V3Ag [Cmmm] was studied in GGA-PBEsol, where its B0 equals 175 GPa. Within GGA-PBEsol, Ca4SeSF4 [Cmmm] is found to have a B0 of 67 GPa. HfZrCS [P63mc] was studied in PET-MAD-S 1.6 (machine-learned potential), where its B0 equals 155 GPa. Pt2AuIn [P4/mmm] was studied in r²SCAN, where its B0 equals 191 GPa. HfRu2B2 [I4/mmm] was studied in GGA-PBEsol, where its B0 equals 261 GPa. Hf4RhPd [P4/mmm] was studied in PET-MAD-S 1.6 (machine-learned potential), where its B0 equals 126 GPa. ZrAu4Ag [C2/m] was studied in GGA-PBEsol, where its B0 equals 154 GPa. RbGaBr2Cl [P-1] was studied in PET-OMat-S (machine-learned potential), where its B0 equals 5 GPa. Within PET-OMAD-S (machine-learned potential), WAlS4 [P21/c] is found to have a B0 of 49 GPa. Within r²SCAN, MgLa3O [Pm-3m] is found to have a B0 of 58 GPa. Y2RuNi [P4/mmm] was studied in HSE, where its B0 equals 102 GPa. Within GGA-PBEsol, Pd5PtAg2 [P2/m] is found to have a B0 of 190 GPa. HfNiAs [P63/mmc] was studied in GGA-PBEsol, where its B0 equals 172 GPa. La6P4SeS [C2/m] was studied in SevenNet-0 (machine-learned potential), where its B0 equals 71 GPa. Within GGA-PBEsol, MgCdRh2N2 [P4/mmm] is found to have a B0 of 150 GPa. GeSi4C4Sn [P3m1] was studied in PET-OMat-S (machine-learned potential), where its B0 equals 138 GPa.